DFT results

Compound & System & Theory & Remark & Infrared intensity (per cell, field normal to the surface) [km/mol] \\
\hline
(101) surface of α-cristobalite SiO$_2$ with 4.9 Q³ silanols/nm² & band of the twist of SiH2 bonded to N and O (one mode per cell) at the reacting site after the step O-SiMe3* + SiH2(NEt2)2 → O-SiH2(NEt2)* + SiMe3(NEt2) (earlier: SiMe3(NMe2) binds at O-H and loses NMe2 as HNMe2), 1.6 nm² cell & rev-vdW-DF2 & not checked against measurements; the product may have lower forms & 2.2 \\